Calculations on GaPdRuZr [F-43m] (cell parameters taken from ZrRuCoGa) with r2SCAN yield a D(E) averaged from about 0.2 eV below to about 0.2 eV above E$_F$ of 0.614 states/eV per atom, an avg. Fermi velocity v$_F$ of 4.153 10⁵ m/s, a free-carrier plasma energy averaged over all directions of 4.607 eV and an orientation-averaged ρλ product of 10.44 10⁻¹⁶ Ω m².

Calculations on Cu2HgSnSTe3 [Cm] (at 3 GPa) with PBEsol yield a D(E) averaged from about 0.2 eV below to about 0.2 eV above E$_F$ of 0.070 states/eV per atom.

Calculations on Al$_2$CuNi [Cm] with HSE06 yield a D(E) averaged from about 0.2 eV below to about 0.2 eV above E$_F$ of 0.181 states/eV per atom and an avg. Fermi velocity v$_F$ of 10.50 10⁵ m/s.

Calculations on ZnNiGe [Imma] with r2SCAN yield a D(E) averaged from about 0.2 eV below to about 0.2 eV above E$_F$ of 0.499 states/eV per atom.

With PBEsol, we obtain for ZrNiAl-type AlPdY (remark: doubtful: the average over energy may be far from the value at the Fermi level itself, and can even change the other way) a D(E) averaged from about 0.2 eV below to about 0.2 eV above E$_F$ of 0.684 states/eV per atom.

Calculations on FePd$_3$Mn$_4$ [P4/mmm] with HSE06 yield a D(E) averaged from about 0.2 eV below to about 0.2 eV above E$_F$ of 0.298 states/eV per atom, a near-E$_F$ spin polarization of -23.33 % and a maximum local spin moment of 4.427 μ_B.

With r2SCAN+rVV10, we obtain for Sn2SSeTe2 [P3m1, No. 156] (+2% biaxial strain in the (0001) plane) a D(E) averaged from about 0.2 eV below to about 0.2 eV above E$_F$ of 0.209 states/eV per atom, an E(ε) − E(0) of 6.707 meV per atom and an average in-plane stress (tensile positive) of 1.811 GPa.

With r2SCAN+SOC, we obtain for AuMn$_2$Ge [P4/mmm] a D(E) averaged from about 0.2 eV below to about 0.2 eV above E$_F$ of 0.375 states/eV per atom, a maximum local spin moment of 4.040 μ_B and a max. abs. orbital moment on a single atom of 0.024 μ_B.

Calculations on AgSb [Amm2] with PBEsol yield a D(E) averaged from about 0.2 eV below to about 0.2 eV above E$_F$ of 0.501 states/eV per atom.

With LDA, we obtain for MgPtSn [F-43m] a D(E) averaged from about 0.2 eV below to about 0.2 eV above E$_F$ of 0.419 states/eV per atom, an avg. Fermi velocity v$_F$ of 9.768 10⁵ m/s, a Voigt–Reuss–Hill shear modulus of 36.15 GPa, a Young's modulus (Voigt–Reuss–Hill average) of 97.70 GPa, a C11 of 155.3 GPa and a C12 of 86.46 GPa.

Calculations on rocksalt ScSe ((110) in-plane biaxial strain of +0.75%) with MS2 yield a D(E) averaged from about 0.2 eV below to about 0.2 eV above E$_F$ of 0.589 states/eV per atom, an avg. Fermi velocity v$_F$ of 6.796 10⁵ m/s, an E(ε) − E(0) of 0.728 meV per atom and an average in-plane stress (tensile positive) of 1.116 GPa.

Calculations on RhNb [P4/mmm] (under +2.4% shear between [100] and [001]) with HISS yield a D(E) averaged from about 0.2 eV below to about 0.2 eV above E$_F$ of 0.662 states/eV per atom, an avg. Fermi velocity v$_F$ of 7.367 10⁵ m/s, an E(ε) − E(0) of 3.294 meV per atom and a shear stress of 2.803 GPa.

With r2SCAN+SOC, we obtain for YMg5 [P6/mmm] a D(E) averaged from about 0.2 eV below to about 0.2 eV above E$_F$ of 0.520 states/eV per atom.

Calculations on GaAg$_2$SrGe [I4mm] with r2SCAN+D3(BJ)-ATM yield a D(E) averaged from about 0.2 eV below to about 0.2 eV above E$_F$ of 0.364 states/eV per atom, a free-carrier plasma energy averaged over all directions of 5.556 eV, a Drude ħω_p (ab-plane component) of 4.742 eV, a ħω_p,c of 6.902 eV, an orientation-averaged ρλ product of 14.21 10⁻¹⁶ Ω m² and an in-plane ρ$_0$ × λ (⊥ c) of 17.59 10⁻¹⁶ Ω m².

With r2SCAN, we obtain for Ag$_2$Li$_4$La [I4/mmm] (cell parameters taken from LaPd$_4$Ag$_2$) a D(E) averaged from about 0.2 eV below to about 0.2 eV above E$_F$ of 0.570 states/eV per atom.

Calculations on TiTaCN [R-3m] with HSE06 yield a D(E) averaged from about 0.2 eV below to about 0.2 eV above E$_F$ of 0.273 states/eV per atom.